Simulation summary

Task: estimate the optB88-vdW result for Bi substituting for Ge in Ge3N4 (space group I-43d) (16.7% Bi) (remark: doubtful).
Answer: total spin magnetic moment of the cell 0.323 Bohr magnetons and maximum spin magnetic moment on a single atom 0.049 Bohr magnetons

Task: estimate the PW91 result for the (11-20) face of rhombohedral InAgTe2 (space group #160) (6.6 Å thin film).
Answer: IP 4.69 eV

Q: What does PBE give for a neutral N interstitial in GaAl2BN4 (space group Aem2) (32-atom cell, from the pure elements)?
A: The defect formation energy is 4.02 eV.

Q: What does MACE-MPA-0+D3(BJ) (machine-learned potential) give for Mg4SeTe3 (space group P3m1)?
A: The formation enthalpy is -0.91 eV per atom.